{"formula": "IrGe4", "sg": "P3_121", "case": "Ca dopant on an Ir site, 1 in 6", "xc": "rMS-RPBEl", "remark": "doubtful: it includes the strain energy of another functional's geometry", "substitution energy [eV]": 2.47}
{"formula": "YPtAl", "sg": "Pnma", "xc": "DFT-r2SCAN", "lattice constant a [Å]": 6.929, "lattice constant b [Å]": 4.409, "lattice constant c [Å]": 7.699, "density [g/cm³]": 8.782, "mean distance to the nearest neighbour [Å]": 2.686, "shortest distance between two atoms [Å]": 2.594}
{"formula": "InZn4Ba2Ge3", "sg": "P-4m2", "case": "neutral Zn-site vacancy (site 1 of 3), 30-atom cell", "xc": "DFT-r2SCAN", "mean outward shift of the defect site's first shell of neighbours [Å]": 0.098, "largest shift of a host atom [Å]": 0.145}
{"formula": "Ir6SrSiAs3", "sg": "P-6m2", "case": "neutral Ir-on-As antisite, 33-atom cell, from the pure elements", "xc": "DFT-PBEsol", "defect formation energy [eV]": 2.28}
{"formula": "LiInS2", "sg": "Pna21", "case": "(100) surface, 6.9 Å film", "experiment": "bulk LiInS2 (Pna21): band gap = 3.59 eV (298 K)", "xc": "optB88-vdW", "calculated smallest direct gap [eV]": 1.815}
{"formula": "tetragonal LaVO4", "sg": "I41/amd", "case": "Pd substituting for V, 1 in 6", "xc": "DFT-HSE06", "substitution energy [eV]": 11.83}
{"formula": "(100) FeUAs2 surface", "sg": "P4/nmm", "case": "3.9 Å film", "xc": "DFT-r2SCAN", "remark": "doubtful", "net moment [μB/atom]": 0.23}
{"formula": "MoBrCl3", "sg": "C2/m", "xc": "DFT-HSE06", "hole mass (harmonic mean over directions) [m_e]": 1.750}
{"formula": "Hf2TaS5Te", "sg": "Cm", "case": "sheet, 2 layers", "xc": "DFT (LDA)", "remark": "doubtful", "work function [eV]": 5.09}
{"formula": "LuSn2", "case": "(001) film, about 8 Å thick", "xc": "r²SCAN+SOC", "calculated band gap [eV]": 0.00}
{"formula": "Ni5AlPt8Hf2", "sg": "Cm", "case": "middle pair", "xc": "DFT-r2SCAN", "remark": "doubtful: the cells may differ in a second way, such as a distortion that only some of them made, so their differences needn't come from the stated change", "interaction energy of the pair (negative for attraction) [eV]": 1.455}
{"formula": "HfZrSe2H4", "sg": "Pm", "xc": "DFT-r2SCAN", "calculated band gap [eV]": 0.70}